Nb3MoAs6 (Cm) by r²SCAN → density of states within about 0.2 eV of the Fermi level 0.363 states/eV per atom
AuNi₂Te₆ (P3̄1m) by PBEsol → density of states within about 0.2 eV of the Fermi level 0.529 states/eV per atom, shear modulus (Hill average) 31.11 GPa, Young's modulus (Hill average) 80.83 GPa, elastic constant C11 131.6 GPa, elastic constant C12 51.16 GPa, elastic constant C13 44.85 GPa
PbCo₂Fe (Fm3̄m), same cell size and shape as FeCo₂Ga by PBEsol → density of states within about 0.2 eV of the Fermi level 1.538 states/eV per atom, mean Fermi velocity 1.789 10⁵ m/s, spin polarisation near the Fermi level -75.41 %, elastic constant C11 316.3 GPa, elastic constant C12 403.3 GPa, elastic constant C44 82.13 GPa
CoY (Cmcm) by mBEEF → density of states within about 0.2 eV of the Fermi level 0.936 states/eV per atom, mean Fermi velocity 1.915 10⁵ m/s